Simulation summary

## W₂C [P3̄1m, #162], solute Bi atoms, rich limits set by the pure elements or spontaneous vacancies, ignoring other compounds
optB86b-vdW on r2SCAN geometries results
remark: the same calculation in r2SCAN missed its lab check; this route is in doubt
equilibrium activation energy for diffusion by the W vacancy mechanism, relative to its most stable site (W-rich limit): 3.64 eV
Q (V_W mechanism, equilibrium, C-rich, from the most stable site): 3.56 eV

## vapor-phase ligand metathesis of SiHBr₃ with AlH₃ giving SiH₂Br₂ and AlH₂Br
transition-state theory with Eckart tunneling on r2SCAN-D4//ωB97X-D3(BJ) results
remark: not checked against measurements; overstated, as the saddle lies below the reactants
base-10 logarithm of the limiting high-pressure rate constant k_∞ in cm³ molecule⁻¹ s⁻¹ at 100 °C: -13.2
base-10 logarithm of the limiting high-pressure rate constant k_∞ in cm³ molecule⁻¹ s⁻¹ at 200 °C: -13.3
base-10 logarithm of the limiting high-pressure rate constant k_∞ in cm³ molecule⁻¹ s⁻¹ at 300 °C: -13.3
base-10 logarithm of the limiting high-pressure rate constant k_∞ in cm³ molecule⁻¹ s⁻¹ at 400 °C: -13.3

## uncoated AlN(101̄0) substrate, ordered monolayer of the sulfonic acid C4H10O3S (R-SO3H → RSO3* + H*, R = butyl, H* on a surface anion), 4.32 molecules per nm², 2 per cell
optB88-vdW on rev-vdW-DF2 geometries results
remark: not checked against measurements
reaction energy per molecule relative to the uncoated surface and gas-phase molecules (negative = favorable): -4.89 eV

## α-cristobalite SiO₂(101) surface with 4.9 single silanol groups/nm², reaction O-Al(NMe2)2* + NH3 → O-Al(NH2)(NMe2)* + HNMe2 (co-reactant's ligand exchange; following O-H* + Al(NMe2)3 → O-Al(NMe2)2* + HNMe2; the grafted Al is bonded to one O and one OH of the surface), 1.63 nm² cell
r2SCAN+rVV10 results
remark: this method missed its lab check on barriers; a higher saddle may lie on the way; the path ends above the lowest product, and the step's own rise may be far lower; the saddle covers only a later part of the step
overall energy barrier including desorption (largest rise from any state to a subsequent one): 1.93 eV

## a free-standing (001) film of 6 cation layers cut from antipolar orthorhombic (Pbca) ZrO2, indexed on a 10.1 × 5.3 × 5.1 Å cell, bare, doped with 2 Gd for Zr and 1 O vacancy per 53 Å² cell, dopants in the outermost cation layer
r2SCAN+rVV10 results
remark: not checked against measurements; includes a lasting rearrangement of the host; the k-mesh can miss a band edge; 4f levels left out
ionization potential (IP) at the face nearest the dopants: 6.77 eV
ionization energy (IE) on the side opposite the dopants: 6.85 eV
depth of the conduction band minimum below the vacuum level of the face near the dopants: 3.03 eV
depth of the conduction band minimum below the vacuum level of the far face: 3.11 eV
calculated electronic band gap (counting any surface states): 3.7 eV

## the aqueous equilibrium [Fe(C2H7O7P2)(H2O)5]⁺ ⇌ [Fe(C2H6O7P2)(H2O)4] + H2O + H⁺, ligand, in any protonation state: 1-hydroxyethane-1,1-diphosphonate
ωB97M-V/SMD//B3LYP-D4 with 12 explicit outer waters results
remark: this method missed its lab check; the method's mean absolute error on like measurements is 1.6 log units
acid dissociation exponent at 25 °C: 0.4
standard molar Gibbs energy of reaction at 25 °C: 2.2 kJ/mol

## amorphous oxide of In and Ga in the atomic ratio 2:1, O atom (bonded to 4 In; 2.83 Å from the defect) at an O vacancy (charge +2; the missing O was bonded to 4 In; nearest metals In at 2.2 Å, In at 2.4 Å, In at 2.6 Å, In at 2.7 Å and In at 3.5 Å)
LAK on r2SCAN geometries results
remark: such values missed their lab check; a learned potential made the glass
¹⁷O NMR quadrupolar coupling parameter C_Q: 2.60 MHz

## hydroxyl-terminated hexagonal La₂O₃(0001) with a surface OH density of 10.0 nm⁻², F atom (bonded to La of the surface; accepting 3 H bonds from O) of reacted F2 (split into 2 × F (on La)), coverage 0.83 per nm²
r2SCAN on r2SCAN+rVV10 geometries results
remark: one of several forms of this termination; the surface is metastable, as it has a lower form; other products may be lower
Bader atomic charge q(F) in the electronic ground state: -0.81 e